Calculations on the reaction BH3(g) → BH2* + H* (dissociative adsorption) at two neighbouring top atoms (bare C and bare C) on otherwise H-terminated 4H-SiC(000-1) (0.98 nm² supercell) with r²SCAN+rVV10 yield an interatomic distance of the newly created B-C bond in the reaction product of 1.53 Å and an interatomic distance of the newly created H-C bond in the reaction product of 1.10 Å.